Nb2AlC MAX phase (#194) by LAK → density of states within about 0.2 eV of the Fermi level 0.352 states/eV per atom
hexagonal Ni3AuIn2 (#191) by LDA → density of states within about 0.2 eV of the Fermi level 0.769 states/eV per atom
monoclinic Rh6Pt (#12), [010] axis strained uniaxially by +1.6% by r2SCAN → density of states within about 0.2 eV of the Fermi level 1.364 states/eV per atom, energy relative to the unstrained cell 3.360 meV/atom, uniaxial stress, positive in tension 4.770 GPa
Sn3Ge3Si2 (R3m) by revTPSS → density of states within about 0.2 eV of the Fermi level 0.157 states/eV per atom
tetragonal Hf8Ta (#139) by r2SCAN → density of states within about 0.2 eV of the Fermi level 1.331 states/eV per atom
tetragonal BaNiIrSi2 (#119), in the BaPtIrSi2 lattice by LDA → density of states within about 0.2 eV of the Fermi level 0.602 states/eV per atom
Nb3TaTi4 (P4/mmm) by LDA → density of states within about 0.2 eV of the Fermi level 1.946 states/eV per atom
La3Pt3InGaSn (Pm), -3% biaxial strain in the (100) plane by r2SCAN → density of states within about 0.2 eV of the Fermi level 0.558 states/eV per atom, energy relative to the unstrained cell 21.73 meV/atom, mean in-plane stress, positive in tension -5.128 GPa
tetragonal CoTe (cobalt(II) telluride) (#87) by optB88-vdW → density of states within about 0.2 eV of the Fermi level 0.816 states/eV per atom
C11b Cr2Al (I4/mmm), +1% uniaxial strain along [001] by HSE06 → density of states within about 0.2 eV of the Fermi level 0.452 states/eV per atom, mean Fermi velocity 5.051 10⁵ m/s
Rh2Al2Si (P-3m1) by PBEsol → density of states within about 0.2 eV of the Fermi level 0.389 states/eV per atom, shear modulus (Hill average) 75.96 GPa, Young's modulus (Hill average) 199.8 GPa, elastic constant C11 275.0 GPa, elastic constant C12 151.5 GPa, elastic constant C13 118.5 GPa
tetragonal BaYMn4P4 (#123), under 3 GPa pressure by PBEsol → density of states within about 0.2 eV of the Fermi level 0.758 states/eV per atom, spin polarisation near the Fermi level -28.73 %, largest spin moment on one atom 1.270 μB
tetragonal Ti5Mo4Cu (#123) by LDA → density of states within about 0.2 eV of the Fermi level 1.317 states/eV per atom
orthorhombic Pb2CSn (#40) by PBEsol → density of states within about 0.2 eV of the Fermi level 0.345 states/eV per atom
hexagonal CeCu3B2 (#191) by LDA → density of states within about 0.2 eV of the Fermi level 1.107 states/eV per atom
RhNiZnGa (F-43m) by LDA → density of states within about 0.2 eV of the Fermi level 0.492 states/eV per atom, mean Fermi velocity 4.686 10⁵ m/s
trigonal Ta5NbC3 (#157) by optB86b-vdW → density of states within about 0.2 eV of the Fermi level 0.261 states/eV per atom
orthorhombic Ag2PdO2 (#71) by BEEF-vdW → density of states within about 0.2 eV of the Fermi level 0.165 states/eV per atom
cubic MgSc3O (#221) by optB88-vdW → density of states within about 0.2 eV of the Fermi level 0.555 states/eV per atom
orthorhombic Os5Ir (#38) by PBEsol (remark: doubtful) → density of states within about 0.2 eV of the Fermi level 0.572 states/eV per atom
tetragonal La3Au2 (#139) by MS1 → density of states within about 0.2 eV of the Fermi level 0.843 states/eV per atom
Zr2TiCu3 (P4/mmm) by r2SCAN+rVV10 → density of states within about 0.2 eV of the Fermi level 0.632 states/eV per atom, spin polarisation near the Fermi level 6.07 %, largest spin moment on one atom 0.646 μB
rhombohedral Pd3TeSe5 (#146), in the Pt3TeSe5 lattice by LAK → density of states within about 0.2 eV of the Fermi level 0.355 states/eV per atom
La2AlO2 (I4/mmm), on the lattice of La2InO2 by HSEsol+SOC → density of states within about 0.2 eV of the Fermi level 0.646 states/eV per atom
hexagonal Hf6Sb2As (#189) by PBEsol → density of states within about 0.2 eV of the Fermi level 0.828 states/eV per atom
tetragonal Cu2IrAl3 (#123) by v2-sregTM → density of states within about 0.2 eV of the Fermi level 0.321 states/eV per atom
tetragonal La4Al2O (#139), strained +1.2% in shear between [110] and [001] by HISS → density of states within about 0.2 eV of the Fermi level 0.458 states/eV per atom, energy relative to the unstrained cell 0.270 meV/atom, shear stress 0.241 GPa
trigonal CuGeIn2O5 (#156) by r2SCAN → density of states within about 0.2 eV of the Fermi level 0.342 states/eV per atom
rhombohedral CrTa2NbN4 (#160) by r2SCAN → density of states within about 0.2 eV of the Fermi level 0.382 states/eV per atom, spin polarisation near the Fermi level 4.43 %, largest spin moment on one atom 2.754 μB
Ti3NiS6 (R-3), +3% uniaxial strain along [1-100], other dimensions held by PBEsol → density of states within about 0.2 eV of the Fermi level 0.371 states/eV per atom, energy relative to the unstrained cell 7.018 meV/atom, uniaxial stress, positive in tension 4.823 GPa
hexagonal Mn2Sn (#189), AFM, alternating (0001) planes by r2SCAN → density of states within about 0.2 eV of the Fermi level 0.480 states/eV per atom, spin polarisation near the Fermi level 21.50 %, largest spin moment on one atom 3.591 μB
rhombohedral Co3Al2 (#166), [0001] axis strained uniaxially by +1.6% by PBEsol → density of states within about 0.2 eV of the Fermi level 1.108 states/eV per atom, spin polarisation near the Fermi level -68.54 %, largest spin moment on one atom 0.918 μB, energy relative to the unstrained cell 2.461 meV/atom, uniaxial stress, positive in tension 4.139 GPa